First-principles data

Rb2Hg2PdBr8 in C2/m, No. 12; r2SCAN+rVV10; C11 39.8 GPa; C12 10.2 GPa; C13 11.3 GPa; C22 29.4 GPa; C23 8.3 GPa; C33 26.1 GPa
Ti3TaC4 in Pm-3m, No. 221; r2SCAN; C11 593 GPa; C12 132 GPa; C44 209 GPa
C5H5CuN3O5 in Pnma, No. 62; r2SCAN+rVV10; C11 43.1 GPa; C12 13.3 GPa; C13 23.7 GPa; C22 132 GPa; C23 4.7 GPa; C33 64.7 GPa
BaYCoMnO5 in Cm; r2SCAN+U; C11 344 GPa; C12 90.3 GPa; C13 70.4 GPa; C22 344 GPa; C23 66.2 GPa; C33 187 GPa
CaMoSiO5 in C2/c, No. 15; r2SCAN+U; C46 14.3 GPa
Tl2BaCr2O8 in R-3m; r2SCAN; C11 54.8 GPa; C12 42.5 GPa; C13 31.5 GPa; C33 66.8 GPa; C44 16.4 GPa; C14 0.7 GPa
BaCu(CO3)2 in P-1, No. 2; r2SCAN; C45 -1.0 GPa; C46 -0.2 GPa; C56 19.2 GPa
Ag4InF7 in P-1, No. 2; r2SCAN; C45 -1.1 GPa; C46 -2.1 GPa; C56 1.7 GPa
ZrVSe4 in C2/m, No. 12; r2SCAN+rVV10; C46 -6.3 GPa
Ba3InSe4Br in I4/mcm; r2SCAN+rVV10; C11 58.7 GPa; C12 22.5 GPa; C13 26.9 GPa; C33 70.6 GPa; C44 25.0 GPa; C66 23.1 GPa
BaSrCoO4 in P2_1/m, No. 11; r2SCAN+U; C44 21.3 GPa; C55 37.3 GPa; C66 2.2 GPa; C15 -27.4 GPa; C25 -2.7 GPa; C35 -4.3 GPa
LiScSi2O6 pyroxene in C2/c, No. 15; r2SCAN; C46 -4.9 GPa
HfZnGa in P-6m2, No. 187; r2SCAN; C11 241 GPa; C12 66.8 GPa; C13 88.4 GPa; C33 188 GPa; C44 106 GPa
TiMnCo2Ir2Ga2 in P-4m2, No. 115; r2SCAN; C11 346 GPa; C12 94.7 GPa; C13 176 GPa; C33 268 GPa; C44 132 GPa; C66 51.4 GPa
Hf2W2C3 in C2/m, No. 12; r2SCAN; C11 333 GPa; C12 129 GPa; C13 239 GPa; C22 442 GPa; C23 122 GPa; C33 487 GPa
Fe5Pt in Cmmm, No. 65; r2SCAN; C11 318 GPa; C12 164 GPa; C13 101 GPa; C22 263 GPa; C23 161 GPa; C33 326 GPa
RbAlBP2O8(OH) in P2_1/c, No. 14; r2SCAN; C11 125 GPa; C12 32.8 GPa; C13 38.9 GPa; C22 64.0 GPa; C23 36.3 GPa; C33 156 GPa
La2ScInO6 in P2_1/c, No. 14; r2SCAN; C44 88.4 GPa; C55 75.2 GPa; C66 71.6 GPa; C15 -0.7 GPa; C25 -3.3 GPa; C35 2.1 GPa
Hf4CuSi4 in C2/m; r2SCAN; C11 354 GPa; C12 90.6 GPa; C13 65.0 GPa; C22 257 GPa; C23 115 GPa; C33 303 GPa
dicalcium pyrophosphate (Ca2P2O7) in C2/m, No. 12; r2SCAN; C11 210 GPa; C12 47.3 GPa; C13 67.3 GPa; C22 150 GPa; C23 87.0 GPa; C33 138 GPa
Ca2Pt3Ge2 in C2/m; r2SCAN; C11 116 GPa; C12 81.5 GPa; C13 43.2 GPa; C22 138 GPa; C23 75.9 GPa; C33 191 GPa
Li3VO4·6H2O in R3, No. 146; r2SCAN; C11 66.7 GPa; C12 37.1 GPa; C13 29.4 GPa; C33 65.8 GPa; C44 12.8 GPa; C14 2.1 GPa
Bi2SnSe4 in Cmcm, No. 63; r2SCAN+rVV10; C44 0.7 GPa; C55 13.9 GPa; C66 31.4 GPa
Na2LiRhH6 in P-3m1, No. 164; r2SCAN; C11 54.0 GPa; C12 10.4 GPa; C13 -2.2 GPa; C33 68.4 GPa; C44 5.7 GPa; C14 0.0 GPa
Zn8Ga2Al in C2/m, No. 12; r2SCAN; C11 79.1 GPa; C12 47.8 GPa; C13 63.7 GPa; C22 115 GPa; C23 39.8 GPa; C33 199 GPa
BaPtSb2 in Cmcm; r2SCAN+rVV10; C44 25.5 GPa; C55 29.7 GPa; C66 35.5 GPa
MnSb4Se7 in C2/m; r2SCAN+rVV10; C11 62.9 GPa; C12 30.4 GPa; C13 15.6 GPa; C22 89.3 GPa; C23 15.0 GPa; C33 42.2 GPa
Fe(N2H5)2(SO4)2 in P-1; r2SCAN+U+rVV10; C11 107 GPa; C12 39.1 GPa; C13 28.2 GPa; C22 62.4 GPa; C23 21.0 GPa; C33 84.0 GPa
YSc2Ni4Ge4 in Immm, No. 71; r2SCAN; C11 235 GPa; C12 84.1 GPa; C13 80.6 GPa; C22 268 GPa; C23 59.5 GPa; C33 264 GPa
Hg5Re2O10 in P2_1/c, No. 14; r2SCAN+rVV10; C44 14.1 GPa; C55 22.2 GPa; C66 16.3 GPa; C15 10.0 GPa; C25 17.4 GPa; C35 5.4 GPa
CuSbSe3 in Cmc21; r2SCAN+rVV10 (remark: elastically unstable); C44 -4.5 GPa; C55 26.1 GPa; C66 8.6 GPa
Ti6AuGa5 in Immm, No. 71; r2SCAN; C11 188 GPa; C12 98.1 GPa; C13 92.6 GPa; C22 194 GPa; C23 90.6 GPa; C33 188 GPa